Calculated properties

A Ga atom (neighbours O at 1.83, 1.86 and 1.92 Å; H at 1.56 Å; nearest metal Zn at 2.85 Å; 1.56 Å from the defect) at interstitial H (charge -1; as H on metal; nearest metals Ga at 1.6 Å, Zn at 2.6 Å, Zn at 2.9 Å, Zn at 3.0 Å and Zn at 3.0 Å) in amorphous In-Ga-Zn-O (In:Ga:Zn = 1:1:4) was studied in LAK on r2SCAN geometries (remark: such values missed their lab check; a learned potential made the glass; usually not the lowest form at this charge), where its ⁷¹Ga quadrupole coupling constant (C_Q) equals 22.0 MHz and its EFG asymmetry parameter η equals 0.66. the gas-phase dissociative electron attachment e⁻ + Hhfac → CF3C(OH)CHCO + CF3⁻ (parent molecule: hexafluoroacetylacetone (enol)) was studied in r2SCAN-D4//ωB97X-D3(BJ) (remark: not checked against measurements), where its thermodynamic threshold (T = 0 K) equals 2.02 eV. Within PBE0-D3(BJ)//ωB97X-D3(BJ), the gas-phase dissociative electron attachment e⁻ + SnCl4(NCMe) → SnCl3(NCMe) + Cl⁻ (NCMe: acetonitrile) (remark: not checked against measurements) is found to have a thermodynamic threshold (T = 0 K) of -0.15 eV. Within DD-RSH-CAM, P_i in rutile MgF2 (remark: a lower state may be missing; this method missed its lab check on levels) is found to have a PL band width W(300 K) for hole capture by the +2 state of 1.15 eV. Within PBEsol, rock salt AlN with Zn on 25% of the cation sites and Zr on 25% of the cation sites (stress-free, one quasi-random Al24Zn12Zr12N48 cell) (remark: the same calculation in r2SCAN+rVV10 missed its lab check) is found to have a total energy relative to the wurtzite structure of 151.6 meV per formula unit. The reaction Si-O + CH3OH → Si-OCH3 + H-O of one molecule with one Si-O bond in low-k organosilicate glass (SiCOH) with a 2:3 CH3:Si ratio (Si27C18O45H54 supercell) (at one 1.62 Å bond picked as typical, with the attacked Si bonded to 3 O and 1 C, and the leaving O to 2 Si at an angle of 150° to the bond, before the molecule comes) was studied in r2SCAN+rVV10 (remark: the glass is a bond-switching model), where its Bader charge on the attacked Si atom equals 3.16 e and its Bader charge of the leaving oxygen equals -1.64 e. Within PBEsol on r2SCAN geometries, Ru_Nb in Nb2N in #162 (remark: not checked against measurements) is found to have a solution energy of Ru relative to bulk Ru and bulk Nb of 2.14 eV. Within r2SCAN, oxygen vacancy near the a-HfO2/a-InGaZn4O7 interface (0.6 Å into the amorphous InGaZn4O7 from interface 1, total charge +2, reaction: H in the O vacancy + H on a nearby anion → the vacancy + H2) (remark: one path at one site in one model; may include a change elsewhere in the stack; the end is hardly a minimum; the products have a lower arrangement; not checked against measurements) is found to have a reverse activation energy of 0.03 eV and a ΔE = E_final − E_initial of 0.74 eV. the gas-phase dissociative electron attachment e⁻ + TiH3(SH) → TiH3 + SH⁻ was studied in r2SCAN-D4//ωB97X-D3(BJ) (remark: not checked against measurements), where its thermodynamic threshold (T = 0 K) equals 1.24 eV. wz-GaN:Zn,Nb with 25% Zn and 12.5% Nb as percentages of all cation sites (0 GPa, Ga30Zn12Nb6N48 quasirandom supercell, single configuration) was studied in r2SCAN+rVV10, where its mass density ρ equals 6.017 g cm⁻³, its effective polar phonon frequency normal to the c axis equals 511 cm^-1 and its effective polar phonon frequency (∥ c) equals 469 cm^-1. The reaction SiH4(g) + Cl* → SiH3* + HCl(g) (exchange with a surface group; the two bonds swap partners) at a surface Si atom on Cl-terminated Si(001)-(2×1) (A = 2.36 nm² per surface cell) was studied in rev-vdW-DF2//r2SCAN+rVV10 (remark: not checked against measurements; other bonds change too), where its activation energy from the adsorbed state equals 1.78 eV, its E_TS relative to separated reactants equals 1.67 eV and its ΔE‡_rev (adsorbed products) equals 0.96 eV. An O atom (neighbours Ga at 1.84 Å (which has 4 O), Ga at 1.87 Å (4 O), Zn at 2.01 Å (5 O)) in amorphous In-Ga-Zn-O (In:Ga:Zn = 1:3:6) (quenched, defect-free, sample ID 1, 1 eV broadening applied, energy calibrant: measured ZnO peak) was studied in r2SCAN with a full core hole (remark: not checked against measurements; a learned potential made the glass), where its O K-edge absorption intensity at the top of peak 1 of 4 (as a cross section) equals 0.91 Mb, its peak absorption cross section at the oxygen K edge (2nd peak out of 4) equals 1.02 Mb, its oxygen K-edge X-ray absorption cross section at peak 3 of 4 equals 0.73 Mb and its O K-edge XAS peak cross-section (peak 4 of 4) equals 0.46 Mb. [Ru(C3H4N2)(H2O)5]3+ (solvent: water) (octahedral, doublet, ligand bound by 1 ring N, protonated at ring N; ligand, in any protonation state: imidazole) was studied in B3LYP-D4/C-PCM with no outer waters, where its harmonic frequency of the highest-energy normal mode equals 3789 cm^-1. Within rev-vdW-DF2, CHOH* → CH* + OH* on Cu(111) (remark: not checked against measurements) is found to have a surface reaction energy ΔE, each adsorbate in its own cell of -0.14 eV. Within rev-vdW-DF2//r2SCAN+rVV10, the reaction O-[C3H9Si]* + RuCpEt(CO)2 → O-Ru(C5H5)(CO)2* + [C3H9Si]Et (RuCpEt(CO)2 = dicarbonyl(cyclopentadienyl)(ethyl)ruthenium) at a full inhibitor layer of (dimethylamino)trimethylsilane (bound by SiMe3(NMe2) + H* → SiC3H9* + C2H7N; 0.7 per nm²) on methyl-terminated amorphous SiO2 with residual OH (2.8 Si-CH3 and 1.4 OH per nm²), a model of SiOCH (A = 1.45 nm² per cell) (remark: not checked against measurements; a higher saddle may lie on the way; a spectator ligand has slipped on or left its metal; one patch of a glass that a learned potential made; the slab may have a lower form) is found to have an E_TS relative to the separated reactants of 3.08 eV and an activation barrier from the adsorbed state of 3.65 eV. Within RPBE ΔSCF on r2SCAN+rVV10 geometries, a surface Al atom (bonded to 6 Ru and 2 Al, and to F of the adsorbate; level with the adsorbate-free surface's top heavy atom; one of 2 alike) beside reacted F2 (split into 2 × F (on Al and Ru)) on bare RuAl(110) (coverage 1.00 per nm²) (remark: its lab check passed, but had no case like this; its calibration, in a metal, may not carry over; other products may be lower) is found to have an Al 2p3/2 core-electron binding energy (CEBE) from E_F on a scale anchored to one measured line of 72.38 eV.